We ran LDA on the (100) facet of N₃TaZr (No. 62) (film 8.6 angstroms in thickness) and found that its ionization energy is 5.60 eV.

When the point defect v(Se)⁰ (site 3 of 3) in a sheet of HfSSe₃Sn (24-atom supercell) is calculated with LAK (remark: doubtful), the ionization energy is 5.93 eV.

When a sheet of γ-H4NBr (P4/nmm) (2 layers) is calculated with r2SCAN+D3(BJ), the ionization energy is 7.51 eV.

When the (010) facet of Cd₃SSe₂ (No. 9) (film 12.7 angstroms in thickness) is calculated with GGA-PBEsol, the ionization energy is 5.75 eV.